Formula & Space group & System & Method & Remark & Result \\
\hline
hexagonal GaAl$_{2}$C(10$\bar{1}$0) & P6$_{3}$/mmc, #194 & terminated by Ga (out of GaAl$_{2}$) over 2 Al (out of GaAl$_{2}$) and 2 C & r²SCAN & - & half the trace of the surface stress tensor (tensile positive) 1.1 N/m \\
SrAg2Si2 & I4/mmm & (001) surface, ending in half a plane of Ag over Si & r²SCAN & - & half the trace of the surface stress tensor (tensile positive) -0.4 N/m \\
pabstite (BaSnSi₃O₉) & - & K dopant on a Ba site & r2SCAN with HSE06 band edges & further charges may be stable & acceptor ionization energy (−/0) 1.39 eV; trap depth E$_{c}$ − E$_{t}$ (−/0) 4.41 eV \\
B1 MgSe(210) & - & terminated by MgSe over MgSe & r²SCAN & - & calculated electronic band gap of the surface 2.47 eV \\